Computed values

Within r2SCAN, SrRh2Ga in R-3m is found to have an ε_1 at 633 nm of -8.6 and an Im(ε) at 633 nm of 20.

Within r2SCAN + SOC, SrCu2GeS4 in P3221 is found to have a spin splitting of the valence band of 30 meV, a VB spin-splitting coefficient α of 0.33 eV Å and an energy separation of the spin-split conduction bands of 0.00 meV.

MnIr5 in Amm2 was studied in r2SCAN, where its smallest iridium–iridium separation d_min equals 2.68 angstrom and its Mn–Ir nearest-neighbor distance equals 2.69 angstrom.

Within r2SCAN+U, Cs2RbCrO4 in C2 is found to have a spin splitting between the valence band edges of 2.47 eV and an energy separation between the spin-up and spin-down conduction band minima of 0.83 eV.

Bi2MgTe4 in R-3m was studied in r2SCAN+rVV10 shifted to the HSE06 gap, where its ordinary refractive index at 589 nm equals 6.37 and its refractive index at 589 nm for light polarized along c equals 6.38.

Mn4Ga2CN in P-3m1 was studied in r2SCAN, where its C 2p electron count per atom (filled states) equals 3.4, its band center ε_2p − E_F of occupied C states equals -5.37 eV, its N 2p electron count per atom (filled states) equals 4.4 and its band center ε_2p − E_F of occupied N states equals -5.71 eV.

La5Pt2O12 in C2/m was studied in r2SCAN, where its partial DOS of La 5d states at E_F per eV and La atom equals 0.039, its partial DOS of La 4f states at E_F per eV and La atom equals 0.012, its partial DOS of Pt 5d states at E_F per eV and Pt atom equals 1.07 and its partial DOS of O 2p states at E_F per eV and O atom equals 0.27.

Within r2SCAN+rVV10, ordered Cs0.5Rb0.5SnCl3 in C2/c is found to have a calculated lowest direct energy gap with spin–orbit effects of 3.24 eV.